DFT results

Formula  Method  Remark  Thermochemical threshold energy at 0 K [eV]
the gas-phase dissociative electron attachment e⁻ + Al(AsH3) → Al⁻ + AsH3  B2GP-PLYP-D3(BJ)//ωB97X-D3(BJ)  not checked against measurements  -0.06